DFT results

PBEsol on HSE06 geometries gives S on Ge's site next to a vacancy of Ge in diamond-cubic Ge in Fd-3m (at the measured lattice, charge +1, spin 1/2, about Cs symmetry, nucleus: Ge with 3 Ge at 2.47 to 2.54 Å, 3.52 Å from the atom with the most spin, mean of 2 alike) (remark: probably depends on the cell's size; sensitive to the k-mesh; the isotropic part lacks core polarization) an isotropic hyperfine coupling A_iso of the ⁷³Ge nucleus of -27.5 MHz and a ⁷³Ge axial hyperfine parameter b (defined by A∥ = a + 2b) of -1.73 MHz.